| crystal | symmetry | system | method | near-Fermi-level density of states (DOS, window half-width ≈ 0.2 eV) [states/eV per atom] | strain-induced change in total energy [meV/atom] | mean in-plane stress (negative in compression) [GPa] |
|---|---|---|---|---|---|---|
| L12 AuCu3 | Pm-3m | +1.6% biaxial strain in the (001) plane, other dimensions held | BLYP | 0.298 | 5.768 | 3.894 |